First-principles data

Calculations on Nb incorporated on the Ga sublattice in ZB GaAs (charge +1, 1 unpaired electron) with r²SCAN (remark: sensitive to a small gap between the defect's levels) yield an on-site IFC of Nb (softest axis) of 13.7 eV/Å², a middle eigenvalue of the on-site force-constant matrix of Nb of 13.7 eV/Å² and an on-site force constant of Nb along the stiffest direction of 15.4 eV/Å².